Simulation summary

PET-OMat-S (machine-learned potential) predicts that WVO₅ [C2/c, #15] has a Debye temperature from elastic constants of 349.4 K. rev-vdW-DF2 gives a neutral Pt vacancy (12-fold site) in Pt5SnP [P4/mmm] (28-atom cell, from the pure elements) (remark: doubtful: it includes the strain energy of another functional's geometry) an E_form of -0.12 eV. PET-OMat-S+D3(BJ) (machine-learned potential) gives a neutral silver antisite on the iodine site (site 2 of 2) in GaAgBr₂I₂ [P1, #1] (pure-element reservoirs, 30-atom supercell) an E_form of 2.05 eV. PET-OMAD-S (machine-learned potential) predicts that V₄Ca₅SrO₁₄ [Amm2, #38] has a maximum phonon frequency at Γ (simulation cell) of 813.0 cm^-1. PET-OMat-S (machine-learned potential) gives Ni₃Co₃WNb [Amm2, #38] a cell volume per atom of 11.9 Å³ per atom. GAM gives VTaSi₂As₂ [P4mm, #99] a calculated energy band gap of 0.00 eV. OFR2 gives a tungsten-on-tantalum substitution in Co₅RuTa₂ [Cmmm, #65] (substituted fraction x = 1/8) a density of states N(E) averaged over approximately E_F ± 0.4 eV of 0.999 states/eV per atom. HSE predicts that the (010) surface of AgBi2S3F [P21/m] (5.9 Å film) has a conduction band minimum below the vacuum level of 3.98 eV. PET-OMAD-S (machine-learned potential) predicts that AuV₆ [R-3, #148] has a cell volume per atom of 13.5 Å³ per atom. GGA-PBEsol predicts that Co₅Mn₆Ge [Cmmm, #65] has an a of 4.019 Å, a b-axis length of 12.07 Å, a c lattice constant of 5.700 Å, a ρ of 8.372 g/cm^3, an average nearest-neighbor distance ⟨d_NN⟩ of 2.441 Å and a shortest interatomic contact of 2.431 Å. HSE gives a beryllium-on-tin substitution in LiNbO3-type zinc metastannate [R3c, #161] (substituted fraction x = 1/8) a calculated largest spacing between adjacent energy levels near the Fermi level of 2.120 eV, a calculated energy gap between occupied and unoccupied states of 1.090 eV, a net spin magnetization integrated over the cell of 2 μB and a highest spin moment of any atom of 0.462 μB. Experiment gives undoped ZnSnO3 (R3c) a band gap of 3.4 eV. DFT-LDA predicts that a (11-20)-oriented surface of Ge₅SSe₃Te [R3m, #160] (7.9 Å slab) has a calculated minimum direct band gap of 0.891 eV. r²SCAN predicts that a calcium-on-strontium substitution (16-fold site) in Ag₁₁Sr₃ [C2/m, #12] (substituted fraction x = 1/6) has a density of states N(E) averaged over approximately E_F ± 0.4 eV of 0.324 states/eV per atom. GGA-PBEsol predicts that a silicon-on-aluminum substitution (site 3 of 5) in Al₅InAs₂Sb₄ [P3m1, #156] (substituted fraction x = 1/20) (remark: doubtful: the moment doesn't fit the electron count, so bands are partly filled on this k-mesh) has a calculated energy gap between occupied and unoccupied states of 0.000 eV. GGA-PBEsol gives a (11-20)-oriented surface of La₃GeS₂ [P-3m1, #164] (4.2 Å slab) (remark: doubtful) a density of states N(E) averaged over approximately E_F ± 0.2 eV of 0.473 states/eV per atom. LDA (VWN) gives Si substituting for Ge (12-fold site) in LaGe3 [R-3m] (11.1% Si) a density of states N(E) averaged over approximately E_F ± 0.4 eV of 0.443 states/eV per atom. HISS predicts that CeRh2Ge2 [I4/mmm] has a density of states N(E) averaged over approximately E_F ± 0.2 eV of 0.314 states/eV per atom. r²SCAN predicts that a (11-20)-oriented surface of PdCo₄ [R-3m, #166] (7.6 Å slab) has a density of states N(E) averaged over approximately E_F ± 0.2 eV of 0.740 states/eV per atom, a spin polarisation near the Fermi level of -63.70 % and a highest spin moment of any atom of 2.133 μB. r²SCAN predicts that a neutral arsenic-site vacancy (3-fold site) in Cd₂Ba₂As₃ [C2/m, #12] (pure-element reservoirs, 42-atom supercell) (remark: doubtful) has an E_form of 2.45 eV. DFT-LDA gives a molybdenum-on-silver substitution in silver carbonate (Ag₂CO₃) [P2₁/m, #11] (substituted fraction x = 1/12) (remark: doubtful: the moment doesn't fit the electron count, so bands are partly filled on this k-mesh) a calculated energy gap between occupied and unoccupied states of 0.000 eV. HSE gives Sc₁₆Zr₂As₆P₉S₃ [P1, #1] (far configuration) (remark: doubtful: it includes the strain energy of another functional's geometry) a defect–defect interaction energy (negative if attractive) of -0.099 eV. HSE gives a neutral titanium antisite on the tellurium site (3-fold site) in SnTi₄Te₈ [I-4m2, #119] (26-atom simulation cell) a density of states N(E) averaged over approximately E_F ± 0.4 eV of 0.144 states/eV per atom, a spin polarisation near the Fermi level of 31.76 %, a net spin magnetization integrated over the cell of 10.04 μB and a highest spin moment of any atom of 1.758 μB. mBEEF gives TiAg₂K₂S₄ [P1, #1] (remark: doubtful: it includes the strain energy of another functional's geometry) an E_form of -1.02 eV atom⁻¹. AM05 predicts that a (101)-oriented surface of cesium hydrosulfide (CsHS) [I4/m, #87] (18.0 Å slab) has an IP of 3.95 eV. GGA-PBEsol gives a (10-11)-oriented surface of Mo₄W₈V [R-3m, #166] (11.4 Å slab) a γ_surf of 3.81 J m⁻². r²SCAN+rVV10 gives a copper-on-nickel substitution in Ni₄TiMg [F-43m, #216] (substituted fraction x = 1/16) a substitution energy of 0.41 eV. DFT-LDA predicts that MoWS₃Te [Pm, #6] has a harmonic mean of the directional hole effective masses of 1.026 m₀. r²SCAN predicts that a lithium-on-copper substitution in Cu₄AgTi [F-43m, #216] (substituted fraction x = 1/16) has an a of 6.809 Å, a mean dopant–neighbour distance over the 6 closest atoms of 2.383 Å and a volumetric strain based on volume per atom of -0.022 %. MGGAC predicts that a (100)-oriented surface of PtPdCaGe₂ [I-4m2, #119] (6.4 Å slab) has a vacuum work function of 4.00 eV. AM05 predicts that a neutral Po vacancy in NiPo [P63/mmc] (32-atom cell, Ni-rich) (remark: doubtful: it includes the strain energy of another functional's geometry) has an E_form of 1.74 eV. HSE gives Cs2GaH4F [P4/mmm] a cell volume per atom of 20.7 Å³ per atom. optPBE-vdW gives an arsenic-on-phosphorus substitution (next to 3 Ir and 6 Mg) in IrMgP [P-62m, #189] (As doping level: 11.1%) a density of states N(E) averaged over approximately E_F ± 0.4 eV of 0.290 states/eV per atom.